1. Ge(001)-(2×1) with all other surface sites capped by H, reaction Si3H8(g) → Si2H5* + SiH3* (dissociative adsorption; Si2H5 goes to the Ge atom and SiH3 to the Sn atom) at the two atoms of one dimer (bare Ge and bare Sn), 2.56 nm² slab cell: r²SCAN+rVV10 (remark: one fragment hasn't reached its own site; other bonds change too) zero-point correction to the reaction energy (from the separated reactants to the product) 0.05 eV
2. the aqueous cleavage of the Zr-O bond of Zr(OH)3-OZr(OH)3 (a cluster model of ZrO2) by water, 1 further explicit water, in pure water, hydrolysis: LC-ωPBE-D3(BJ)/SMD//B3LYP-D4 (remark: this method missed its lab check; the metal has fewer neighbors than in many solids, so may react far more easily than its film; the metal may hold too few waters; ωB97M-V's barriers on metals are below measured ones; forms with a further bridge, which can be much lower, were left out) Gibbs energy barrier at 25 °C (largest rise from the reactants or any minimum reached first) 48.6 kJ/mol, log10 of the Eyring rate per bond in s⁻¹ (25 °C, in pure water) 4.3
3. β-gallium sesquioxide (C2/m, monoclinic), substitutional indium on the gallium site complexed with substitutional magnesium on the gallium site (In_Ga–Mg_Ga), charge 0, spin 1/2, on the Ga site with 6 O at a mean 2.00 Å and the Ga site with 6 O at a mean 2.00 Å, about C1 symmetry, nucleus: O with 2 Ga at 1.91 to 2.09 Å and 1 Mg at 2.13 Å, with the most spin: r²SCAN on HSE06 geometries (remark: in a test radical the isotropic part was over 25% off the all-electron value) isotropic ¹⁷O hyperfine coupling a -89.1 MHz, axial ¹⁷O hyperfine coupling b (A∥ = a + 2b) -108 MHz
4. ferroelectric Pca2_1 ZrO2(001) film sandwiched between B-terminated ZrB2(0001) electrodes under short-circuit conditions, 8 cation monolayers, single-domain state, abrupt contacts to AlB2-type ZrB2 strained onto the film, P defined relative to centrosymmetric cubic fluorite: PBEsol on r²SCAN+rVV10 geometries (remark: the same calculation in r2SCAN+rVV10 missed its lab check; includes any change in the interface's bonding) change in the electron barrier on polarization switching (pointing away from the electrode minus toward it) -0.47 eV
5. bare W(110), Al atom (in AlCl2; bonded to 2 Cl, and to 4 W of the surface) of the adsorbed product of the step AlCl3 → AlCl2* + Cl*, coverage 0.88 per nm²: RPBE ΔSCF on r²SCAN+rVV10 geometries (remark: its lab check passed, but had no case like this; its calibration, in a metal, may not carry over; the product may have lower forms) core-level Al 2p3/2 binding energy (from the Fermi level, calibrated to one measured line) 73.00 eV
6. amorphous In-Ga-Zn oxide (In:Ga:Zn = 1:4:1), Zn atom (bonded to 4 O at 1.91 to 2.08 Å), defect-free, quenched sample 7: LAK on r²SCAN geometries (remark: such values missed their lab check; a learned potential made the glass) quadrupole coupling C_Q of ⁶⁷Zn 50.3 MHz
7. hexagonal lanthanum sesquioxide (P-3m1, trigonal), substitutional zirconium on the lanthanum site complexed with a vacant oxygen site (Zr_La–Va_O), charge-state-specific ground-state geometry: r2SCAN (remark: not checked against measurements) relaxation volume (charge +1, Fermi level at the valence band top) -3.4 Å³, relaxation volume (charge +1, Fermi level at the conduction band bottom) -3.1 Å³, slope of the formation energy with tensile biaxial strain in the (001) plane (charge +1, Fermi level at the valence band top) 99 meV/%, slope of the formation energy with tensile strain under uniaxial stress along [100] (charge +1, Fermi level at the valence band top, minimum over orientations) -3 meV/%, slope of the formation energy with tensile strain under uniaxial stress along [100] (charge +1, Fermi level at the valence band top, maximum over orientations) 51 meV/%
8. SiH3OC(CH3)(CHC(CH3)(O)) adsorbed on Ni/Si-terminated NiSi(010) (axes b < a < c): optB88-vdW//rev-vdW-DF2 (remark: the same calculation in rev-vdW-DF2 missed its lab check on binding energies; a lower, chelated state may have been missed) harmonic free energy of adsorption at 10 Pa (200 °C) -1.30 eV, harmonic free energy of adsorption at 10 Pa (300 °C) -0.94 eV, harmonic free energy of adsorption at 10 Pa (400 °C) -0.59 eV